Calculated properties

Al5P3Sb2 (R3m) by r2SCAN meta-GGA -> V/N 24 Å³ per atom
orthorhombic Na2VI3F (Immm) by GGA-PBEsol -> V/N 27 Å³ per atom
tetragonal MgAg2SiSe4 (I-4) by HSE06 hybrid DFT -> V/N 25 Å³ per atom
triclinic MgZn3CdTe5 (P1) by r2SCAN meta-GGA -> V/N 31 Å³ per atom
monoclinic Y2SiTe (C2/m) by TM -> V/N 26 Å³ per atom
cubic NbMo3 (Fm-3m) by r2SCAN+rVV10 -> V/N 16 Å³ per atom
AgSnSb (F-43m), +0.75% uniaxial strain along [001] by HSE06 hybrid DFT -> V/N 26 Å³ per atom
orthorhombic BaAu2Si2 (Fmmm) by GGA-PBEsol -> V/N 21 Å³ per atom